Computed values

Calculations on a Cd-on-Pd substitution (CdPd) in PdTl2 (I4/mcm) (1/8 substitution) with BEEF-vdW (remark: doubtful: it includes the strain energy of another functional's geometry) yield a substitutional energy of 0.73 eV.